Calculated properties

compound	symmetry	case	method	remark	work function Φ [eV]	measured
ScNbGa2	-	slab cut parallel to the (110) plane, ~8 Å thick, outermost Nb replaced by Ta	GGA-PBE	-	3.75	-
ε-FeSi	P213	(001) surface, 6.7 Å film	r2SCAN+rVV10	doubtful	4.68	-
ZnCoBr4	-	sheet	WC	-	5.91	-
LaRuSi3	I4mm	(100) surface, 6.4 Å film	GGA-PBE	-	3.97	-
HfZr2N3	I4/mmm	(001) surface plane, slab thickness = 13.8 Å	GGA-PBE	-	2.17	-
NbWSi4	-	slab cut parallel to the (100) plane, ~8 Å slab cut parallel to the {001} planes of the tetragonal parent structure	r²SCAN	-	4.33	-
NiAuSn2	P-3m1	(10-10) surface plane, slab thickness = 10.8 Å	RPBE	-	4.20	-
Sn2SiC	R3m	(11-20) surface plane, slab thickness = 5.8 Å	r²SCAN	-	4.66	-
HgIn	-	(11-20) film, about 7 Å thick, with Pb for the outermost Hg	GGA-PBE	doubtful	3.66	-
SrHfRu2Ge2	Pmn21	(100) surface plane, slab thickness = 4.4 Å	GGA-PBE	-	2.99	-
perovskite YTiO3	Pnma	(001) surface, 7.8 Å film	DFT-LDA	-	3.28	-
Ni2GeSi	Pmc21	(010) surface, 5.7 Å film	GGA-PBE	-	4.34	-
Mo2Re	Fmmm	(100) surface plane, slab thickness = 7.8 Å	vdW-DF-cx	-	3.71	-
Ta3CN2	Cm	(010) surface plane, slab thickness = 7.4 Å	GGA-PBEsol	-	4.46	-
CsCl-type CoSi	Pm-3m	(110) surface plane, slab thickness = 11.7 Å	DFT-LDA	doubtful	5.07	CoSi (P213): work function = 4.87 eV (polycrystal)
TiS2	P-3m1	atomically thin sheet, N = 5 layers	PBE+D3(BJ)	-	5.83	-